We ran DFT-PBEsol on TiSi4C5 (space group I-4m2) and found that its elastic constant C33 is 353.3 GPa, its elastic constant C44 is 82.92 GPa, its Poisson's ratio (Voigt–Reuss–Hill average) is 0.287, its longitudinal wave speed cL in a polycrystal is 10.13 km/s, its S-wave velocity of the polycrystalline material is 5.543 km/s and its θD^el is 831.4 K.
When Hf2V3Mn (space group R-3m) is calculated with DFT-PBEsol, the elastic constant C33 is 253.5 GPa, the elastic constant C44 is 45.07 GPa, the Poisson's ratio (Voigt–Reuss–Hill average) is 0.378, the longitudinal wave speed cL in a polycrystal is 4.814 km/s, the S-wave velocity of the polycrystalline material is 2.132 km/s and the θD^el is 289.7 K.
When MgPd3Cu2 (space group P-3m1) is calculated with hybrid DFT (HSE06), the elastic constant C33 is 228.4 GPa, the elastic constant C44 is 42.04 GPa, the Poisson's ratio (Voigt–Reuss–Hill average) is 0.333, the longitudinal wave speed cL in a polycrystal is 4.617 km/s, the S-wave velocity of the polycrystalline material is 2.312 km/s and the θD^el is 319.6 K.
We ran DFT-PBEsol on Ca2Zn3O5 (space group R-3m) and found that its elastic constant C33 is 246.6 GPa, its elastic constant C44 is 53.26 GPa, its Poisson's ratio (Voigt–Reuss–Hill average) is 0.352, its longitudinal wave speed cL in a polycrystal is 6.396 km/s, its S-wave velocity of the polycrystalline material is 3.057 km/s and its θD^el is 458.6 K.
When Ta4Cu3 (space group P6/mmm) is calculated with hybrid DFT (HSE06), the elastic constant C33 is 376.6 GPa, the elastic constant C44 is 67.66 GPa, the Poisson's ratio (Voigt–Reuss–Hill average) is 0.301, the longitudinal wave speed cL in a polycrystal is 4.667 km/s, the S-wave velocity of the polycrystalline material is 2.490 km/s and the θD^el is 333.4 K.
When Ta2CSb (space group P63/mmc) is calculated with DFT-PBEsol, the elastic constant C33 is 316.1 GPa, the elastic constant C44 is 118.4 GPa, the Poisson's ratio (Voigt–Reuss–Hill average) is 0.305, the longitudinal wave speed cL in a polycrystal is 4.834 km/s, the S-wave velocity of the polycrystalline material is 2.562 km/s and the θD^el is 342.4 K.
When Sn2PbSi (space group R3m) is calculated with DFT-PBEsol, the elastic constant C33 is 76.97 GPa, the elastic constant C44 is 16.29 GPa, the Poisson's ratio (Voigt–Reuss–Hill average) is 0.316, the longitudinal wave speed cL in a polycrystal is 3.384 km/s, the S-wave velocity of the polycrystalline material is 1.756 km/s and the θD^el is 183.9 K.
We ran DFT-PBEsol on RbKSeS (space group P3m1) and found that its elastic constant C33 is 22.12 GPa, its elastic constant C44 is 9.81 GPa, its Poisson's ratio (Voigt–Reuss–Hill average) is 0.265, its longitudinal wave speed cL in a polycrystal is 3.168 km/s, its S-wave velocity of the polycrystalline material is 1.791 km/s and its θD^el is 184.0 K.
When Al3ScO6 (space group R-3) is calculated with DFT-PBEsol, the elastic constant C33 is 295.4 GPa, the elastic constant C44 is 110.3 GPa, the Poisson's ratio (Voigt–Reuss–Hill average) is 0.323, the longitudinal wave speed cL in a polycrystal is 9.144 km/s, the S-wave velocity of the polycrystalline material is 4.675 km/s and the θD^el is 731.8 K.
We ran DFT (LDA) on InYO2 (space group P63/mmc) and found that its elastic constant C33 is 280.4 GPa, its elastic constant C44 is 25.12 GPa, its Poisson's ratio (Voigt–Reuss–Hill average) is 0.352, its longitudinal wave speed cL in a polycrystal is 5.348 km/s, its S-wave velocity of the polycrystalline material is 2.556 km/s and its θD^el is 338.2 K.
When KNa2YCl6 (space group R3) is calculated with DFT-PBEsol, the elastic constant C33 is 25.88 GPa, the elastic constant C44 is 8.42 GPa, the Poisson's ratio (Voigt–Reuss–Hill average) is 0.331, the longitudinal wave speed cL in a polycrystal is 3.491 km/s, the S-wave velocity of the polycrystalline material is 1.756 km/s and the θD^el is 193.4 K.
We ran DFT-PBEsol on MgHg2Zn5Se8 (space group P3m1) and found that its elastic constant C33 is 105.1 GPa, its elastic constant C44 is 18.36 GPa, its Poisson's ratio (Voigt–Reuss–Hill average) is 0.335, its longitudinal wave speed cL in a polycrystal is 3.821 km/s, its S-wave velocity of the polycrystalline material is 1.903 km/s and its θD^el is 219.4 K.
When Ti2PdN (space group P63/mmc) is calculated with DFT-PBEsol, the elastic constant C33 is 380.1 GPa, the elastic constant C44 is 53.02 GPa, the Poisson's ratio (Voigt–Reuss–Hill average) is 0.338, the longitudinal wave speed cL in a polycrystal is 6.479 km/s, the S-wave velocity of the polycrystalline material is 3.209 km/s and the θD^el is 463.4 K.
When LaCo2SnSi (space group I4mm) is calculated with DFT-PBEsol, the elastic constant C33 is 134.2 GPa, the elastic constant C44 is 80.01 GPa, the Poisson's ratio (Voigt–Reuss–Hill average) is 0.280, the longitudinal wave speed cL in a polycrystal is 5.041 km/s, the S-wave velocity of the polycrystalline material is 2.786 km/s and the θD^el is 354.9 K.
When trilithium phosphate (Li3PO4) (space group P-3m1) is calculated with rVV10, the elastic constant C33 is 113.4 GPa, the elastic constant C44 is 46.85 GPa, the Poisson's ratio (Voigt–Reuss–Hill average) is 0.288, the longitudinal wave speed cL in a polycrystal is 7.123 km/s, the S-wave velocity of the polycrystalline material is 3.889 km/s and the θD^el is 597.8 K.
When Pb3HgS4 (space group P4/mmm) is calculated with DFT-PBEsol, the elastic constant C33 is 139.4 GPa, the elastic constant C44 is 16.50 GPa, the Poisson's ratio (Voigt–Reuss–Hill average) is 0.303, the longitudinal wave speed cL in a polycrystal is 3.470 km/s, the S-wave velocity of the polycrystalline material is 1.846 km/s and the θD^el is 211.6 K.